transition-state theory on HSE06-D3(BJ)//r²SCAN+rVV10 run on a-SiO₂ (4.1 OH/nm²), reaction Mo(cht)(CO)3 → Mo(cht)(CO)2* + CO (Mo(cht)(CO)3 = tricarbonyl(cycloheptatriene)molybdenum) at a full inhibitor layer of (dimethylamino)trimethylsilane (bound by SiMe3(NMe2) + H* → SiC3H9* + C2H7N; 2.8 per nm²), less one molecule per cell,, lateral cell area 1.45 nm², under 10 Pa of gas (remark: not checked against measurements; from a constrained structure, not a true saddle; one patch of a glass that a learned potential made; the slab has a lower form; with estimated vibrations) finished: log10 of the net rate per site in s⁻¹, ignoring competing reactions (150 °C) = -16.7, log10 of the net rate per site in s⁻¹, ignoring competing reactions (250 °C) = -13.7, log10 of the net rate per site in s⁻¹, ignoring competing reactions (350 °C) = -11.7
transition-state theory on r²SCAN+rVV10 run on a-Al₂O₃ (7.2 OH/nm²), reaction [C6H6N]* + MoCl5 → Cl* + [C6H6N]MoCl4 at a full inhibitor layer of aniline (bound by aniline + OH* → C6H6N* + H2O; 4.5 per nm²), lateral cell area 1.11 nm², under 10 Pa of gas (remark: not checked against measurements; a higher saddle may lie on the way; from a constrained structure, not a true saddle; one patch of a glass that a learned potential made; the constraint may raise the top; the slab has a lower form; with estimated vibrations) finished: log10 of the net rate per site in s⁻¹, ignoring competing reactions (250 °C) = -20.1, log10 of the net rate per site in s⁻¹, ignoring competing reactions (400 °C) = -16.1, log10 of the net rate per site in s⁻¹, ignoring competing reactions (550 °C) = -13.6
transition-state theory on HSE06-D3(BJ)//r²SCAN+rVV10 run on amorphous Si₃N₄, surface groups: 4.3 NH₂/nm² + 4.3 NH/nm², reaction [C11H19O2]* + HfCl4 → Cl* + [C11H19O2]HfCl3 at a full inhibitor layer of 2,2,6,6-tetramethyl-3,5-heptanedione (enol) (bound by Hthd + NH2* → C11H19O2* + NH3; 1.7 per nm²), less one molecule per cell,, lateral cell area 1.16 nm², under 10 Pa of gas (remark: not checked against measurements; its edge-sharing tetrahedra may be unusually reactive; one patch of a glass that a learned potential made; the reference layer relaxed to a lower form; the slab has a lower form; with estimated vibrations) finished: log10 of the net rate per site in s⁻¹, ignoring competing reactions (150 °C) = -19.7, log10 of the net rate per site in s⁻¹, ignoring competing reactions (250 °C) = -13.4, log10 of the net rate per site in s⁻¹, ignoring competing reactions (350 °C) = -9.2
transition-state theory on r²SCAN+rVV10 run on a-TiO₂ (4.1 OH/nm²), reaction [C5H5N]H* + Ru(EtCp)2 → [C5H5N]Ru(EtCp)* + EtCpH (Ru(EtCp)2 = bis(ethylcyclopentadienyl)ruthenium) at a full inhibitor layer of pyridine (bound by pyridine + H* → C5H6N*; 1.4 per nm²), less one molecule per cell,, lateral cell area 1.46 nm², under 10 Pa of gas (remark: not checked against measurements; one patch of a glass that a learned potential made; with estimated vibrations) finished: log10 of the net rate per site in s⁻¹, ignoring competing reactions (150 °C) = -14.3, log10 of the net rate per site in s⁻¹, ignoring competing reactions (250 °C) = -11.9, log10 of the net rate per site in s⁻¹, ignoring competing reactions (350 °C) = -10.2
transition-state theory on optB88-vdW//r²SCAN+rVV10 run on bare (110) face of tungsten, reaction Ru(tmm)(CO)3 → C7H5O3Ru* + H* (by C-H scission; Ru(tmm)(CO)3 = tricarbonyl(trimethylenemethane)ruthenium) at a full inhibitor layer of aniline (bound by aniline → C6H6N* + ½ H2; 2.0 per nm²), less one molecule per cell,, lateral cell area 1.48 nm², under 10 Pa of gas (remark: not checked against measurements; with estimated vibrations) finished: log10 of the net rate per site in s⁻¹, ignoring competing reactions (150 °C) = 4.2, log10 of the net rate per site in s⁻¹, ignoring competing reactions (250 °C) = 4.2, log10 of the net rate per site in s⁻¹, ignoring competing reactions (350 °C) = 4.1
transition-state theory on optB88-vdW//r²SCAN+rVV10 run on TiN(111), with a full layer of F in the places of the next N, reaction Ru(tmm)(CO)3 → Ru(tmm)(CO)2* + CO (Ru(tmm)(CO)3 = tricarbonyl(trimethylenemethane)ruthenium), 0.93 nm² cell, gas at 10 Pa (remark: r2SCAN+rVV10 missed its lab check on sticking probabilities; a higher saddle may lie on the way) finished: log10 of the net rate per site in s⁻¹, ignoring competing reactions (150 °C) = -14.7, log10 of the net rate per site in s⁻¹, ignoring competing reactions (250 °C) = -11.7, log10 of the net rate per site in s⁻¹, ignoring competing reactions (350 °C) = -9.7, log10 of the net rate per site in s⁻¹, ignoring competing reactions (450 °C) = -8.1
transition-state theory on optB88-vdW//r²SCAN+rVV10 run on bare (0001) face of ruthenium, reaction HfCp(NMe2)3 → C11H22HfN3* + H* (by C-H scission; HfCp(NMe2)3 = (cyclopentadienyl)tris(dimethylamido)hafnium) at a full inhibitor layer of acetic acid (bound by AcOH → C2H3O2* + ½ H2; 7.6 per nm²), lateral cell area 1.57 nm², under 10 Pa of gas (remark: not checked against measurements; from a constrained structure, not a true saddle; the final products' energy is unknown; the inhibitors move aside, over an unknown barrier; with estimated vibrations) finished: log10 of the net rate per site in s⁻¹, ignoring competing reactions (150 °C) = -53.2, log10 of the net rate per site in s⁻¹, ignoring competing reactions (250 °C) = -44.3, log10 of the net rate per site in s⁻¹, ignoring competing reactions (350 °C) = -38.3
transition-state theory on r²SCAN+rVV10 run on bare (111) face of copper, reaction H2 → H* + H*, lateral cell area 0.88 nm², under 10 Pa of gas (remark: this method missed its lab check on barriers; assumes that the H is carried off) finished: log10 of the net rate per site in s⁻¹, ignoring competing reactions (150 °C) = -0.3, log10 of the net rate per site in s⁻¹, ignoring competing reactions (250 °C) = 0.4, log10 of the net rate per site in s⁻¹, ignoring competing reactions (350 °C) = 0.8, log10 of the net rate per site in s⁻¹, ignoring competing reactions (450 °C) = 1.2
transition-state theory on ωB97M-V//r²SCAN+rVV10 run on a-HfO₂ (6.7 OH/nm²), reaction O-H* + Hf(NMe2)4 → O-Hf(NMe2)3* + HNMe2 (Hf(NMe2)4 = tetrakis(dimethylamido)hafnium) at a full inhibitor layer of chlorotrimethylsilane (bound by SiMe3Cl + H* → SiC3H9* + HCl; 2.5 per nm²), less one molecule per cell,, lateral cell area 1.19 nm², under 10 Pa of gas (remark: not checked against measurements; from a constrained structure, not a true saddle; one patch of a glass that a learned potential made; with estimated vibrations) finished: log10 of the net rate per site in s⁻¹, ignoring competing reactions (150 °C) = 4.1, log10 of the net rate per site in s⁻¹, ignoring competing reactions (250 °C) = 4.1, log10 of the net rate per site in s⁻¹, ignoring competing reactions (350 °C) = 4.0